DFT results

MnCo₂ intermetallic [Fmmm, orthorhombic]
functional: GGA-PBEsol
formation energy from the elements: 0.15 eV per atom

nickel iridium silicide (NiIr₂Si₂) [P-3m1, trigonal]
functional: MACE-MPA-0 (machine-learned potential)
formation energy from the elements: -0.53 eV per atom

wolframite-type ScNbO4 [P2/c]
functional: MACE-MPA-0 (machine-learned potential)
formation energy from the elements: -3.19 eV per atom

Au₃InBi₂ intermetallic [I4/mmm, tetragonal]
functional: SevenNet-0 (machine-learned potential)
formation energy from the elements: -0.03 eV per atom